DFT results

PdTl2BrCl5 (I4mm, no. 107)
functional: HSE
remark: doubtful: the cell and its end members may not have kept one structure
energy of mixing from PdTl2Cl6 and PdTl2Br6 in the Fm-3m structure: 1.456 meV/atom